Compound  Space group  Theory  Modulus of elasticity in shear [GPa]  Young's modulus of elasticity [GPa]
ZrNb4C4  I4/m  DFT (r2SCAN)  146  361